BiGe₂₄Si₁₁O₇₁F in P1 was studied in r²SCAN, where its atomic volume equals 15.1 Å3/atom.